| formula | symmetry | case | method | remark | hole mass (harmonic mean over directions) [m_e] |
|---|---|---|---|---|---|
| ScBN<sub>2</sub> | P3m1 | - | LAK | - | 1.458 |
| Pb<sub>3</sub>ZrSn<sub>2</sub>O<sub>9</sub> (lead zirconium tin oxide) | P4mm | - | GGA-PBEsol | - | 0.974 |
| AgYO2 | R-3m | - | GGA-PBE | - | 1.219 |
| BaTi<sub>2</sub>SnO<sub>6</sub> (barium titanium tin oxide) | P4/mmm | keeping the SrTi<sub>2</sub>SnO<sub>6</sub> lattice | r²SCAN | doubtful | 1.340 |